DFT results

| Formula | Space group | Case | Functional | Remark | Result |
|---|---|---|---|---|---|
| δ′-dititanium nitride | I41/amd | biaxial ε∥ = -1.6%, (001) plane | LDA | - | N(E) within ~0.2 eV of EF 0.392 states/eV per atom |
| rhombohedral ordered Si0.5Ge0.25Sn0.25 | R3m | - | RPBE | - | N(E) within ~0.2 eV of EF 0.045 states/eV per atom |
| tetragonal CrTiCN | P4/mmm | uniaxial strain ∥ [100]: -3%, transverse dimensions constant | PW91 | not the ground state | N(E) within ~0.2 eV of EF 0.621 states/eV per atom; average vF 3.314 10⁵ m/s; spin polarization near EF 45.68 %; highest spin magnetic moment among all atomic sites 1.725 Bohr magnetons |
| rock-salt indium nitride | - | biaxial ε∥ = +1.5%, (001) plane | LDA | doubtful | N(E) within ~0.2 eV of EF 0.021 states/eV per atom |
| ZnAl | Cm | +0.5% biaxial strain in the (001) plane | PBEsol | - | N(E) within ~0.2 eV of EF 0.309 states/eV per atom |
| tetragonal VCoB2 | I-4m2 | at 5 gigapascals | r²SCAN | - | N(E) within ~0.2 eV of EF 0.427 states/eV per atom |
| orthorhombic TiMoB3 | Cmcm | - | PBEsol | - | N(E) within ~0.2 eV of EF 0.399 states/eV per atom |
| trigonal TaSnTe4 | P3m1 | - | PBEsol | - | N(E) within ~0.2 eV of EF 0.780 states/eV per atom |
| AuCoSe2 | R3m | - | PBE | - | N(E) within ~0.2 eV of EF 0.851 states/eV per atom; average vF 3.605 10⁵ m/s; elastic constant C11 83.09 GPa; elastic constant C12 110.7 GPa; elastic constant C13 63.68 GPa; elastic constant C33 124.5 GPa |
| NbWV2Si4 | Pmm2 | on the lattice of NbZrV2Si4 | PBE | - | N(E) within ~0.2 eV of EF 0.724 states/eV per atom |
| orthorhombic Pt3Ni3Si2 | Pmmm | - | LDA | - | N(E) within ~0.2 eV of EF 0.425 states/eV per atom |
| cubic AuAg | Pm-3m | - | WC | - | N(E) within ~0.2 eV of EF 0.288 states/eV per atom; E − E(CuPt-type) 19.37 meV per atom |